{"compound": "ordered GaSe₀.₅S₀.₅", "space_group": "Cm", "system": "sheet, 2-layer-thick film", "method": "PBE+D3(BJ)", "mean distance to the nearest neighbour [Å]": 2.394, "height between the outermost atoms [Å]": 12.61, "mean spacing of the layers [Å]": 7.756}
{"compound": "TlSe-type InTlTe₂", "method": "DFT (PBEsol)", "remark": "doubtful: the cell's symmetry or starting geometry may have kept it from a lower structure", "mean distance to the nearest neighbour [Å]": 3.085, "shortest distance between two atoms [Å]": 2.979}
{"compound": "LaLuO3", "system": "(11-20) film, about 8 Å thick (on the ordered crystal's own axes), with Sc for the outermost La", "method": "DFT (PBE)", "mean distance to the nearest neighbour [Å]": 2.094, "height between the outermost atoms [Å]": 5.816, "distance from a replaced site to the nearest atom of the rest of the film [Å]": 1.984}
{"compound": "(101̄0) NiFe surface", "space_group": "R3̄m", "system": "3.6 Å thick layer", "method": "DFT (PBE)", "mean distance to the nearest neighbour [Å]": 2.414, "distance between the film's outermost nuclei [Å]": 2.719, "shortest distance between two atoms [Å]": 2.398}
{"compound": "GaAlAs2", "space_group": "P3m1", "system": "(11-20) surface, 6.0 Å film", "method": "DFT (PBEsol)", "mean distance to the nearest neighbour [Å]": 2.442, "distance between the film's outermost nuclei [Å]": 4.460, "shortest distance between two atoms [Å]": 2.416}
{"compound": "(100) MoCoNiCu surface", "space_group": "I4̄m2", "system": "3.6 Å thick layer", "method": "DFT (PBE)", "mean distance to the nearest neighbour [Å]": 2.368, "distance between the film's outermost nuclei [Å]": 3.068, "shortest distance between two atoms [Å]": 2.311}
{"compound": "(100) AlCu surface", "space_group": "C2/m", "system": "12.9 Å thick layer", "method": "DFT (PBE)", "mean distance to the nearest neighbour [Å]": 2.585, "distance between the film's outermost nuclei [Å]": 10.84, "shortest distance between two atoms [Å]": 2.562}
{"compound": "Ca2CuO2Cl2", "space_group": "I4/mmm", "system": "(100) surface, 3.8 Å film", "method": "DFT (PBEsol)", "mean distance to the nearest neighbour [Å]": 2.252, "distance between the film's outermost nuclei [Å]": 3.674, "shortest distance between two atoms [Å]": 1.910}
{"compound": "ZrGe₂ (zirconium digermanide)", "space_group": "Cmcm", "system": "(010)-oriented surface, 22.3 Å thick layer", "method": "DFT (PBEsol)", "mean distance to the nearest neighbour [Å]": 2.690, "distance between the film's outermost nuclei [Å]": 20.35, "shortest distance between two atoms [Å]": 2.605}
{"compound": "(110) half-Heusler MgCuSn surface", "system": "6.5 Å thick layer", "method": "DFT (PBEsol)", "mean distance to the nearest neighbour [Å]": 2.622, "distance between the film's outermost nuclei [Å]": 4.478, "shortest distance between two atoms [Å]": 2.583}
{"compound": "FePd (iron palladium)", "space_group": "R3̄m", "system": "(112̄0)-oriented surface, 5.3 Å thick layer", "method": "DFT (PBEsol)", "mean distance to the nearest neighbour [Å]": 2.487, "distance between the film's outermost nuclei [Å]": 4.027, "shortest distance between two atoms [Å]": 2.408}
{"compound": "(001) Sr₂HfZrO₆ surface", "space_group": "P2₁/c", "system": "8.8 Å thick layer", "method": "DFT (PBE)", "mean distance to the nearest neighbour [Å]": 2.122, "distance between the film's outermost nuclei [Å]": 7.705, "shortest distance between two atoms [Å]": 1.920}